vacuum-separated HfO2 (111) slab containing 2 cation layers and constructed from the monoclinic structure (space group P21/c), bare / HSE06 on r²SCAN+rVV10 geometries (remark: this method missed its lab check; the k-mesh can miss a band edge) / average bulk-referenced IP of the two surfaces 8.05 eV
pentaniobium trisilicide (Nb5Si3) [No. 140], r2SCAN structure / GGA-PBEsol / mean Fermi velocity v_F 4.64 ×10⁵ m/s
ruthenium (Ru), nickel–vacancy pair moving on the ruthenium sublattice, path: the lowest for long-range travel / r²SCAN (remark: a rival form or path lies close; the same calculation in PBEsol missed its lab check) / lowest principal component of the activation elastic dipole tensor, transition state minus the orientation average of the ground state (positive if the crystal expands) -0.2 eV / middle eigenvalue of ΔP = P_saddle − ⟨P_ground state⟩, with ⟨ ⟩ the average over orientations (positive for lattice expansion) 1.1 eV / max. principal value of the migration dipole tensor, transition state minus orientational average of the ground state (> 0 for expansion) 12.3 eV
O/Cu(111) with 1.5 O atoms nm⁻² adsorbed on the originally clean surface, reaction H2O(g) → O(surface) + H2(g), 0.66 nm² cell / r²SCAN+rVV10 (remark: this method missed its lab check) / avg. reaction energy, zero to current coverage 0.60 eV
amorphous SiO2 with 4.1 OH per nm², etch step (*O)2Si(OH)2 + H2O(g) → (*O)Si(OH)3 + *OH (H2O breaking the Si-O back bond; once the site has reacted with 1 H2O), at the Si that starts bonded to O at 1.61, O at 1.63, O at 1.63 and O at 1.63 Å, whose 1.63 Å bond breaks, 1.45 nm² cell / rev-vdW-DF2//r²SCAN+rVV10 (remark: not checked against measurements; one patch of a glass that a learned potential made; one site of one small amorphous model; the surface is metastable, as it has a lower form) / adsorption energy ΔE_ads of the unreacted species (more negative = more strongly bound) -0.73 eV / E(product) − E(separated reactants) -0.22 eV / energy of reaction from isolated reactants to product at the most favorable site sampled -0.39 eV
silicon (Si), scandium in an interstitial position (Sc(i)), in its lowest form at each charge / DD-r²SCAN / relaxation volume at charge +3, Fermi level at the top of the valence band 18.0 Å3 / relaxation volume of the defect with charge +3, electron chemical potential at the CBM 9.9 Å3 / linear strain dependence of the formation energy under in-plane biaxial tension on (001), defect charge +3, Fermi level pinned at the valence band edge -141 meV/% / ∂E_form/∂ε for [110] uniaxial loading with free lateral relaxation, tensile strain positive, charge +3, Fermi energy at the VBM -66 meV/%
Mo (110), bare, reaction BuPO3H2 → C4H10O3P* + H* (by C-H scission; BuPO3H2 = butylphosphonic acid), 1.12 nm² cell / r²SCAN+rVV10 / net Bader charge of the reacting C atom at the TS -0.97 e / net Bader charge of the reacting H atom at the TS -0.15 e
CoSi2, (112) surface, fluorite structure, unreconstructed, terrace ending in a whole Si-Co-Si layer, vicinal to (111), second lowest-energy edge termination in PBEsol at midway chemical potentials, whose least coordinated atom is Si with 5 neighbours, stoichiometric / GGA-PBEsol (remark: not checked against measurements) / E_vac − E_F 4.9 eV
3C-silicon carbide [No. 216], antimony replacing silicon (Sb(Si)), charge +1, no free-carrier scattering, 1e20 defects/cm³ / r²SCAN + T-matrix and Boltzmann transport (remark: this method missed its lab check on dopants that give free carriers) / ⟨τ_ph-def⁻¹⟩ at 2 THz (mass difference only) 0.96 ns⁻¹ / ⟨τ_ph-def⁻¹⟩ at 3 THz (mass difference only) 7.8 ns⁻¹ / ⟨τ_ph-def⁻¹⟩ at 4 THz (mass difference only) 59 ns⁻¹ / ⟨τ_ph-def⁻¹⟩ at 6 THz (mass difference only) 310 ns⁻¹ / ⟨τ_ph-def⁻¹⟩ at 8 THz (mass difference only) 80 ns⁻¹ / ⟨τ_ph-def⁻¹⟩ at 12 THz (mass difference only) 59 ns⁻¹
bare C54-TiSi2(001), reaction Mo(cht)(CO)3 → C10H7MoO3* + H* (by C-H scission; Mo(cht)(CO)3 = tricarbonyl(cycloheptatriene)molybdenum), 1.57 nm² cell / r²SCAN+rVV10 (remark: not checked against measurements; other bonds change too; the slab has a lower form) / reaction energy to the adsorbed products, relative to the separated reactants -2.47 eV
gaseous HfBr4, name: hafnium tetrabromide / binary-encounter-Bethe (BEB) theory on Hartree-Fock orbitals with an ωB97M-V threshold (remark: not checked against measurements; Hartree-Fock's electronic state may differ from DFT's) / 100 eV total electron ionisation (EI) cross-section 17.6 Å² / 200 eV total electron ionisation (EI) cross-section 13.3 Å² / 500 eV total electron ionisation (EI) cross-section 7.50 Å² / 1000 eV total electron ionisation (EI) cross-section 4.48 Å²
Sn3NiHf5 [No. 193], r2SCAN structure / r²SCAN + SOC / mean Fermi velocity v_F 3.00 ×10⁵ m/s
amorphous InGaZnO4 (a-InGaZnO4), Zn atom (bonded to 4 O; to 5 O without the defect; 2.92 Å from the defect) at interstitial H (charge +1; as a hydroxyl; nearest metals Zn at 2.4 Å, Zn at 2.5 Å, Zn at 2.6 Å, In at 2.7 Å and Zn at 2.9 Å) / r²SCAN (remark: such values missed their lab check; a learned potential made the glass; includes a lasting rearrangement of the glass) / nuclear quadrupole coupling constant C_Q of ⁶⁷Zn 21.9 MHz / η_Q 0.82
N on O's site in amorphous Ga-Zn oxide (Ga:Zn = 5:1), at an O site originally bonded to Ga at 1.81 Å, Ga at 1.87 Å, Ga at 1.96 Å, Fermi level at the conduction band minimum, against ½N2 and ½O2 / HSE06 (relaxed in HSE06) (remark: a learned potential made the glass; not checked against measurements, and a related check on crystals missed; one site in one model) / E^f (q = +1) 6.39 eV / E^f (q = 0) 4.75 eV / E^f (q = -1) 3.08 eV
magnesium oxide (MgO), nitrogen replacing oxygen (N(O)), charge -1, no free-carrier scattering, 1e20 defects/cm³ / r²SCAN + T-matrix and Boltzmann transport (remark: this method missed its lab check on dopants that give free carriers; the defect's scattering is probably a little low) / reduction in lattice thermal conductivity at 300 K 4.9 % / added lattice thermal resistivity Δ(1/κ_L) at 300 K 0.96 m K/kW
Ti [P63/mmc], N trapped at a vacancy, N next to 6 Ti / r²SCAN / N vibrational energy ħω (lowest of three modes, frozen host lattice) 65 meV / second-lowest of the three local vibrational mode energies of N (host atoms fixed) 68 meV / ħω_max of the three N modes (fixed host) 68 meV